Computed values

## otherwise uncovered Si(001)-2×1 surface, one Ge atom buried just below the reacting site, reaction SiH2* → SiH* + H* (decomposition of an adsorbed fragment; the group's H moves to a surface Si atom that is two bonds from its site) bridging the two atoms of one dimer (Si and Si), cell cross-section 2.36 nm² parallel to the surface
transition-state theory on rev-vdW-DF2//r2SCAN+rVV10 results
remark: r2SCAN+rVV10 missed its lab check on barriers; the path was followed in a higher electronic state
base-10 logarithm of the barrier-crossing rate constant in s⁻¹ at 400 °C: 6.2
base-10 logarithm of the barrier-crossing rate constant in s⁻¹ at 600 °C: 7.7
base-10 logarithm of the barrier-crossing rate constant in s⁻¹ at 800 °C: 8.7
base-10 logarithm of the barrier-crossing rate constant in s⁻¹ at 1000 °C: 9.4

## hydroxylated monoclinic HfO2(-111) with 2.3 terminal and 2.3 bridging OH/nm², reaction O-H* + Si2Cl6 → O-Si(SiCl3)Cl2* + HCl (first ligand exchange; SiCl3 = trichlorosilyl), cell cross-section 1.31 nm² parallel to the surface
transition-state theory on HSE06-D3(BJ)//r2SCAN+rVV10 results
remark: r2SCAN+rVV10 missed its lab check on barriers; a higher saddle may lie on the way; the saddle may be that of another motion
log10[k(100 °C)/s⁻¹], starting from an intermediate: 2.5
log10[k(200 °C)/s⁻¹], starting from an intermediate: 4.8
log10[k(300 °C)/s⁻¹], starting from an intermediate: 6.3
log10[k(400 °C)/s⁻¹], starting from an intermediate: 7.4

## clean Si(001)-2x1 with its in-plane lattice constant changed by −3.0%, reaction Sn (adatom) + Si (top layer) → Sn (top layer) + Si (adatom) (an adatom's exchange into the top layer), cell cross-section 2.22 nm² parallel to the surface
transition-state theory on rev-vdW-DF2//r2SCAN+rVV10 results
remark: not checked against measurements
base-10 logarithm of the barrier-crossing rate constant in s⁻¹ at 400 °C: 2.2
base-10 logarithm of the barrier-crossing rate constant in s⁻¹ at 600 °C: 4.7
base-10 logarithm of the barrier-crossing rate constant in s⁻¹ at 800 °C: 6.2
base-10 logarithm of the barrier-crossing rate constant in s⁻¹ at 1000 °C: 7.2

## β-phase Si3N4(0001) with surface group densities of 6.0 nm⁻² (NH2) and 6.0 nm⁻² (NH), reaction N-HfCl(NH2)2* + NH3 → N-Hf(NH2)3* + HCl (co-reactant's ligand exchange; following N-H* + HfCl4 → N-HfCl3* + HCl and then N-HfCl3* + NH3 → N-HfCl2(NH2)* + HCl and then N-HfCl2(NH2)* + NH3 → N-HfCl(NH2)2* + HCl; the grafted Hf is bonded to one N and three NH2 of the surface), cell cross-section 1.50 nm² parallel to the surface
transition-state theory on rev-vdW-DF2//r2SCAN+rVV10 results
remark: r2SCAN+rVV10 missed its lab check on barriers; the products lie above the transition state
base-10 logarithm of the rate constant (s⁻¹) at 300 °C, with the adsorbed state as the initial state: 4.2
base-10 logarithm of the rate constant (s⁻¹) at 400 °C, with the adsorbed state as the initial state: 5.3

## W(110) with a terrace F density of 3.5 per nm², etch step *WF2 + *F → WF3(g) (the W is an adatom, and takes F from the terrace), simulation cell with a 1.13 nm² cross-section parallel to the surface
transition-state theory on RPBE//r2SCAN+rVV10 results
remark: not checked against measurements; a higher saddle may lie on the way; a lower path may exist; the products lie above the transition state
log10 of the first-order rate constant k (s⁻¹) for crossing the barrier at 25 °C: -3.2
log10 of the first-order rate constant k (s⁻¹) for crossing the barrier at 250 °C: 3.7
log10 of the first-order rate constant k (s⁻¹) for crossing the barrier at 600 °C: 7.4

## otherwise clean Ge(001)-(2×1) surface, reaction GeH2* → Ge* + H2(g) (elimination from an adsorbed fragment; the group's H leaves with one of its own H atoms) bridging neighbouring atoms of two dimers in one row (Ge and Ge), cell cross-section 2.56 nm² parallel to the surface
transition-state theory on RPBE//r2SCAN+rVV10 results
remark: not checked against measurements; a higher saddle may lie on the way; other bonds change too; the surface rearranged as it relaxed
base-10 logarithm of the barrier-crossing rate constant in s⁻¹ at 300 °C: 3.1
base-10 logarithm of the barrier-crossing rate constant in s⁻¹ at 400 °C: 4.7
base-10 logarithm of the barrier-crossing rate constant in s⁻¹ at 500 °C: 5.8

## amorphous SiO2 with 4.1 OH groups per square nanometer, reaction O-H* + (O)2TaCl3* → (O)3TaCl2* + HCl (later ligand exchange; following O-H* + TaCl5 → O-TaCl4* + HCl and then O-H* + O-TaCl4* → (O)2TaCl3* + HCl; the grafted Ta is bonded to two O of the surface), cell cross-section 1.45 nm² parallel to the surface
transition-state theory on RPBE//r2SCAN+rVV10 results
remark: r2SCAN+rVV10 missed its lab check on barriers; may be largely strain; one patch of a glass that a learned potential made
base-10 logarithm of the barrier-crossing rate constant in s⁻¹ at 100 °C: -3.8
base-10 logarithm of the barrier-crossing rate constant in s⁻¹ at 200 °C: -0.4
base-10 logarithm of the barrier-crossing rate constant in s⁻¹ at 300 °C: 1.8
base-10 logarithm of the barrier-crossing rate constant in s⁻¹ at 400 °C: 3.3

## In0.25Ga0.75N (10-10) surface, otherwise clean, reaction CH3* + H* → CH4(g) (recombinative desorption) at two bonded surface atoms (Ga-CH3 and N-H), cell cross-section 1.39 nm² parallel to the surface
transition-state theory on r2SCAN+rVV10 results
remark: this method missed its lab check on barriers; one random arrangement of the alloy
base-10 logarithm of the barrier-crossing rate constant in s⁻¹ at 700 °C: 1.4
base-10 logarithm of the barrier-crossing rate constant in s⁻¹ at 900 °C: 3.4
base-10 logarithm of the barrier-crossing rate constant in s⁻¹ at 1100 °C: 4.8

## otherwise H-covered GaN(0001), with one Al atom in the nearest like top site that isn't bonded to the site, reaction NH2* + H* → NH3(g) (recombinative desorption) at two neighbouring top atoms (Ga-NH2 and Ga-H), H on three top atoms in four, 1.05 nm² cell
transition-state theory on HSE06-D3(BJ)//r2SCAN+rVV10 results
remark: r2SCAN+rVV10 missed its lab check on barriers; the products lie above the transition state; the surface rearranged as it relaxed
common logarithm of the rate constant in s⁻¹ for going from the path's initial state over the barrier at 700 °C: 5.0
common logarithm of the rate constant in s⁻¹ for going from the path's initial state over the barrier at 900 °C: 6.5
common logarithm of the rate constant in s⁻¹ for going from the path's initial state over the barrier at 1100 °C: 7.6

## clean Si(001)-(2×1), reaction GeH3CH3(g) → GeH2CH3* + H* (dissociative adsorption) at neighbouring atoms of two dimers in one row (bare Si and bare Si), cell cross-section 2.36 nm² parallel to the surface
transition-state theory on rev-vdW-DF2//r2SCAN+rVV10 results
remark: r2SCAN+rVV10 missed its lab check on barriers
base-10 logarithm of the rate constant (s⁻¹) at 800 °C, with the adsorbed state as the initial state: 10.9
base-10 logarithm of the rate constant (s⁻¹) at 1000 °C, with the adsorbed state as the initial state: 11.2

## amorphous InGaZnO4 with 6.9 OH per nm², reaction O-Si(OEt)3* + H2O → O-Si(OH)(OEt)2* + EtOH (co-reactant's ligand exchange; following O-H* + Si(OEt)4 → O-Si(OEt)3* + EtOH; the grafted Si is bonded to one O of the surface), 1.16 nm² cell
transition-state theory on HSE06-D3(BJ)//r2SCAN+rVV10 results
remark: r2SCAN+rVV10 missed its lab check on barriers; one patch of a glass that a learned potential made; the barrier may be largely the molecule's release from another site
base-10 logarithm of the rate constant (s⁻¹) at 300 °C, with the adsorbed state as the initial state: 1.0
base-10 logarithm of the rate constant (s⁻¹) at 400 °C, with the adsorbed state as the initial state: 2.7

## bare (10-10)-oriented GaN substrate, etch step *NH2 + *NH → *N + NH3(g) (NH3 forming from NH2 and a neighbouring NH; once the site has reacted with 3 HCl), computational cell spanning 0.99 nm² in the surface plane
transition-state theory on RPBE//r2SCAN+rVV10 results
remark: not checked against measurements; the initial surface may have a lower form; the products lie above the transition state
log₁₀[k(25 °C)/s⁻¹] for the barrier-crossing step: -33.2
log₁₀[k(250 °C)/s⁻¹] for the barrier-crossing step: -12.9
log₁₀[k(600 °C)/s⁻¹] for the barrier-crossing step: -2.1

## clean Ru(0001), reaction H2O → OH* + H* (dissociative adsorption), cell cross-section 1.01 nm² parallel to the surface
transition-state theory on rev-vdW-DF2//r2SCAN+rVV10 results
remark: r2SCAN+rVV10 missed its lab check on barriers
base-10 logarithm of the rate constant (s⁻¹) at 300 °C, with the adsorbed state as the initial state: 7.2
base-10 logarithm of the rate constant (s⁻¹) at 400 °C, with the adsorbed state as the initial state: 8.0

## Nb(110) with a terrace F density of 0.8 per nm², etch step *NbO + *F → NbOF(g) (the Nb is an adatom, and takes F from the terrace), simulation cell with a 1.23 nm² cross-section parallel to the surface
transition-state theory on rev-vdW-DF2//r2SCAN+rVV10 results
remark: not checked against measurements; its electronic state is in doubt; the products lie above the transition state
log10 of the first-order rate constant k (s⁻¹) for crossing the barrier at 25 °C: 0.5
log10 of the first-order rate constant k (s⁻¹) for crossing the barrier at 250 °C: 5.9
log10 of the first-order rate constant k (s⁻¹) for crossing the barrier at 600 °C: 8.7

## unpassivated clean InN(10-10) surface, reaction Mg (adatom) + In (top layer) → Mg (top layer) + In (adatom) (an adatom's exchange into the top layer), cell cross-section 1.61 nm² parallel to the surface
transition-state theory on r2SCAN+rVV10 results
remark: not checked against measurements
base-10 logarithm of the barrier-crossing rate constant in s⁻¹ at 400 °C: 6.8
base-10 logarithm of the barrier-crossing rate constant in s⁻¹ at 550 °C: 7.9
base-10 logarithm of the barrier-crossing rate constant in s⁻¹ at 700 °C: 8.6

## wurtzite-phase ZnO(0001) ALD starting surface with 5.6 bridging hydroxyls (OH) per nm², reaction O-H* + O-ZnEt* → (O)2Zn* + C2H6 (later ligand exchange; following O-H* + ZnEt2 → O-ZnEt* + C2H6; the grafted Zn is bonded to one O and one OH of the surface), cell cross-section 1.08 nm² parallel to the surface
transition-state theory on ωB97M-V//r2SCAN+rVV10 results
remark: r2SCAN+rVV10 missed its lab check on barriers; may be largely strain; the polar slab has an unscreened field
base-10 logarithm of the barrier-crossing rate constant in s⁻¹ at 100 °C: -9.6
base-10 logarithm of the barrier-crossing rate constant in s⁻¹ at 200 °C: -5.0
base-10 logarithm of the barrier-crossing rate constant in s⁻¹ at 300 °C: -2.1
base-10 logarithm of the barrier-crossing rate constant in s⁻¹ at 400 °C: 0.0

## clean Si(001)-2x1 with its in-plane lattice constant changed by −1.5%, reaction As (adatom) + Si (top layer) → As (top layer) + Si (adatom) (an adatom's exchange into the top layer), cell cross-section 2.29 nm² parallel to the surface
transition-state theory on r2SCAN+rVV10 results
remark: not checked against measurements
base-10 logarithm of the barrier-crossing rate constant in s⁻¹ at 400 °C: 4.8
base-10 logarithm of the barrier-crossing rate constant in s⁻¹ at 600 °C: 6.7
base-10 logarithm of the barrier-crossing rate constant in s⁻¹ at 800 °C: 7.9
base-10 logarithm of the barrier-crossing rate constant in s⁻¹ at 1000 °C: 8.7

## Co(0001) with a terrace I density of 1.2 per nm², etch step *CoI + *I → CoI2(g) (the Co is an adatom, and takes I from the terrace), simulation cell with a 0.84 nm² cross-section parallel to the surface
transition-state theory on RPBE//r2SCAN+rVV10 results
remark: not checked against measurements; the products lie above the transition state
log10 of the first-order rate constant k (s⁻¹) for crossing the barrier at 25 °C: 11.2
log10 of the first-order rate constant k (s⁻¹) for crossing the barrier at 250 °C: 11.6
log10 of the first-order rate constant k (s⁻¹) for crossing the barrier at 600 °C: 11.9

## α-Al2O3(0001), hydroxylated, 15.3 bridging OH groups/nm², reaction O-SiMe2(NMe2)* + H2O → O-SiMe2(OH)* + HNMe2 (co-reactant's ligand exchange; following O-H* + SiMe2(NMe2)2 → O-SiMe2(NMe2)* + HNMe2; the grafted Si is bonded to one O of the surface), cell cross-section 1.37 nm² parallel to the surface
transition-state theory on r2SCAN+rVV10 results
remark: this method missed its lab check on barriers
base-10 logarithm of the rate constant (s⁻¹) at 300 °C, with the adsorbed state as the initial state: -2.5
base-10 logarithm of the rate constant (s⁻¹) at 400 °C, with the adsorbed state as the initial state: -0.4

## clean Mo(110), reaction NMe2* + H* → HNMe2 (ligand's removal by adsorbed hydrogen; following HNMe2 → NMe2* + H*), cell cross-section 1.12 nm² parallel to the surface
transition-state theory on r2SCAN+rVV10 results
remark: not checked against measurements; the products lie above the transition state
base-10 logarithm of the barrier-crossing rate constant in s⁻¹ at 100 °C: -9.9
base-10 logarithm of the barrier-crossing rate constant in s⁻¹ at 200 °C: -5.0
base-10 logarithm of the barrier-crossing rate constant in s⁻¹ at 300 °C: -1.7
base-10 logarithm of the barrier-crossing rate constant in s⁻¹ at 400 °C: 0.5

## 4H-SiC(0001), with one H on each top Si atom, reaction Si-H* + Si2Cl6 → Si-Si(SiCl3)Cl2* + HCl (ligand exchange on a hydrogen-ended surface; SiCl3 = trichlorosilyl), 0.98 nm² cell
transition-state theory on HSE06-D3(BJ)//r2SCAN+rVV10 with a ωB97M-V cluster correction results
remark: not checked against measurements; on the hexagonally stacked one of this polytype's two terraces
log_10 k(300 °C) for barrier crossing by the adsorbed reactant (k in s⁻¹): -19.7
log_10 k(400 °C) for barrier crossing by the adsorbed reactant (k in s⁻¹): -14.8

## clean Si(001)-2x1 with its in-plane lattice constant changed by −1.5%, reaction Bi (second layer) + Si (top layer) → Bi (top layer) + Si (second layer) (direct exchange between the top two layers; the two bonded atoms swap places directly, with no adatom or vacancy to help), cell cross-section 2.29 nm² parallel to the surface
transition-state theory on RPBE//r2SCAN+rVV10 results
remark: not checked against measurements
log10[k(400 °C)/s⁻¹], starting from an intermediate: 10.2
log10[k(600 °C)/s⁻¹], starting from an intermediate: 10.9
log10[k(800 °C)/s⁻¹], starting from an intermediate: 11.4
log10[k(1000 °C)/s⁻¹], starting from an intermediate: 11.7

## hydroxylated MgO(111) with 13.1 bridging OH per nm², reaction O-H* + HfCl4 → O-HfCl3* + HCl (first ligand exchange), cell cross-section 0.91 nm² parallel to the surface
transition-state theory on rev-vdW-DF2//r2SCAN+rVV10 results
remark: r2SCAN+rVV10 missed its lab check on barriers
base-10 logarithm of the rate constant (s⁻¹) at 100 °C, with the adsorbed state as the initial state: 8.9
base-10 logarithm of the rate constant (s⁻¹) at 200 °C, with the adsorbed state as the initial state: 9.8
base-10 logarithm of the rate constant (s⁻¹) at 300 °C, with the adsorbed state as the initial state: 10.4
base-10 logarithm of the rate constant (s⁻¹) at 400 °C, with the adsorbed state as the initial state: 10.8

## clean Si(001)-2×1, strained by +3.0% in its plane, reaction P (adatom) + Si (top layer) → P (top layer) + Si (adatom) (an adatom's exchange into the top layer), 2.51 nm² cell
transition-state theory on HSE06-D3(BJ)//r2SCAN+rVV10 results
remark: not checked against measurements; a bare dimer is flat rather than buckled in some state; a structure isn't fully relaxed; its electronic state is in doubt; on this stretched face a flat dimer may be lower
base-10 logarithm of the barrier-crossing rate constant in s⁻¹ at 400 °C: 5.4
base-10 logarithm of the barrier-crossing rate constant in s⁻¹ at 600 °C: 7.2
base-10 logarithm of the barrier-crossing rate constant in s⁻¹ at 800 °C: 8.4
base-10 logarithm of the barrier-crossing rate constant in s⁻¹ at 1000 °C: 9.1

## InN (10-10) surface, otherwise clean, reaction Mg(C5H5)2(g) + NH2* → NH(MgC5H5)* + C5H6(g) (exchange with a surface group; the two bonds swap partners) at a surface In atom, H bonded to a neighbouring N, A = 1.61 nm² per cell
transition-state theory on RPBE//r2SCAN+rVV10 results
remark: not checked against measurements; a higher saddle may lie on the way; a lower path may exist; the saddle covers only a later part of the step; the surface rearranged as it relaxed
common logarithm of the rate constant in s⁻¹ for going from the path's initial state over the barrier at 400 °C: -0.6
common logarithm of the rate constant in s⁻¹ for going from the path's initial state over the barrier at 550 °C: 1.9
common logarithm of the rate constant in s⁻¹ for going from the path's initial state over the barrier at 700 °C: 3.7

## clean Si(001)-(2×1) with a top layer of Ge, reaction C (second layer) + Ge (top layer) → C (top layer) + Ge (second layer) (direct exchange between the top two layers; the two bonded atoms swap places directly, with no adatom or vacancy to help), cell cross-section 2.36 nm² parallel to the surface
transition-state theory on HSE06-D3(BJ)//r2SCAN+rVV10 results
remark: not checked against measurements
base-10 logarithm of the barrier-crossing rate constant in s⁻¹ at 400 °C: -5.5
base-10 logarithm of the barrier-crossing rate constant in s⁻¹ at 600 °C: -1.0
base-10 logarithm of the barrier-crossing rate constant in s⁻¹ at 800 °C: 1.7
base-10 logarithm of the barrier-crossing rate constant in s⁻¹ at 1000 °C: 3.6

## clean Pt(111), reaction Ru(dmbd)(CO)3 → C9H9O3Ru* + H* (dissociative adsorption; dmbd = 2,3-dimethylbutadiene), cell cross-section 1.07 nm² parallel to the surface
transition-state theory on r2SCAN+rVV10 results
remark: this method missed its lab check on barriers; a higher saddle may lie on the way; its electronic state is in doubt
base-10 logarithm of the rate constant (s⁻¹) at 100 °C, with the adsorbed state as the initial state: -0.5
base-10 logarithm of the rate constant (s⁻¹) at 200 °C, with the adsorbed state as the initial state: 2.4
base-10 logarithm of the rate constant (s⁻¹) at 300 °C, with the adsorbed state as the initial state: 4.3
base-10 logarithm of the rate constant (s⁻¹) at 400 °C, with the adsorbed state as the initial state: 5.6

## clean Ge(001)-(2×1), reaction BH3(g) → BH2* + H* (dissociative adsorption; BH2 goes to the Sn atom and H to the Ge atom) at the two atoms of one dimer (bare Ge and bare Sn), cell cross-section 2.56 nm² parallel to the surface
transition-state theory on RPBE//r2SCAN+rVV10 results
remark: r2SCAN+rVV10 missed its lab check on barriers; the adsorbed state is at another site
base-10 logarithm of the rate constant (s⁻¹) at 300 °C, with the adsorbed state as the initial state: 9.2
base-10 logarithm of the rate constant (s⁻¹) at 400 °C, with the adsorbed state as the initial state: 9.8
base-10 logarithm of the rate constant (s⁻¹) at 500 °C, with the adsorbed state as the initial state: 10.3